Calculated properties

| formula | symmetry | functional | remark | ΔE_mix vs. Cm GaAlSb2 and Cm GaAlAs2 [meV/atom] |
|---|---|---|---|---|
| ordered Ga0.5Al0.5Sb0.5As0.5 | Cm | r2SCAN | doubtful: it includes the strain energy of another functional's geometry | 15.96 |